DFT results

[TASK] Cu substituting for Ga near the a-Al2O3/a-InGaZnO4 interface, interface 2, depth 0.5 Å into a-InGaZnO4, 5 oxygen neighbors (remark: one site in one model; shallow levels aren't counted): stable charge with the Fermi level at the VBM of amorphous InGaZnO4 = 0.00 e, stable charge with the Fermi level at the CBM of amorphous InGaZnO4 = -1 e
[HSE06] a Ga vacancy near the interface of amorphous SiO2 on amorphous InGaZnO4, 2.6 Å into the amorphous InGaZnO4 from interface 1 (remark: one site in one model; shallow levels aren't counted; the defect moves or rebonds away from this site; includes a wider rearrangement of the stack): stable charge with the Fermi level at the VBM of amorphous InGaZnO4 = 3 e, stable charge with the Fermi level at the CBM of amorphous InGaZnO4 = -3 e